crystal, space group, case, functional, volume [Å³/atom]
monoclinic Cd11Hg12SrO24, "C2/m, #12", -, r2SCANh, 16.3
Cu3GaO6, Cmmm, -, r2SCAN, 9.8
TaWSe4, P-6m2, -, r2SCAN+D4, 21.8
orthorhombic Co4La2Ba2O11, "Pmmm, #47", -, r2SCAN+U, 12.8
orthorhombic Sc5Si2Te2, "Cmce, #64", -, r2SCAN, 21.4
TiWSi, P-62m, no spin, r2SCAN, 15.0
cubic PbNiCe, "F-43m, #216", -, r2SCAN, 23.1
HfTi4BN4, I4/m, -, r2SCAN, 10.3
orthorhombic Ga3CoMg2, "Cmcm, #63", -, r2SCAN, 15.6
Mg2HgSe3, Cc, -, r2SCAN, 27.2
orthorhombic Pt2CoCaSi2, "Cmmm, #65", -, r2SCAN, 15.5
monoclinic Pd2BaS4, "P21/m, #11", -, r2SCAN, 22.5
Ga2SbP, I-42d, -, r2SCAN+rVV10, 23.9
orthorhombic GaInGeS, "I212121, #24", -, r2SCAN, 24.8
orthorhombic Ga3Pd4La2, "Cmce, #64", -, r2SCAN, 19.2
Ag8Hg7WSb8Se16, P1, -, r2SCAN+rVV10, 27.1